| Crystal | System | Method | Remark | Result |
|---|---|---|---|---|
| bare Cu(111) | HfCl4 adsorbed on a full inhibitor layer of 1-octanethiol (bound by OctSH → C8H17S* + ½ H2; 6.1 per nm²), 1.48 nm² cell | transition-state theory on optB88-vdW//r2SCAN+rVV10 | not checked against measurements; with estimated vibrations | log10(k_des/s⁻¹) for molecular desorption at 150 °C 12.4 |
| gaseous (SiMeCl2)2 | name: 1,1,2,2-tetrachloro-1,2-dimethyldisilane | ωB97M-V//ωB97X-D3(BJ) | - | Cl(3p) character of the hole left by vertical ionisation 45 %; Si(3p) character of the hole left by vertical ionisation 27 %; C(2p) character of the hole left by vertical ionisation 15 %; Si(3s) character of the hole left by vertical ionisation 5 %; residual weight of the vertically ionized orbital after projecting out the occupied free-atom shells 5 %; √⟨r²⟩ of the orbital emptied upon vertical ionization 2.3 Å |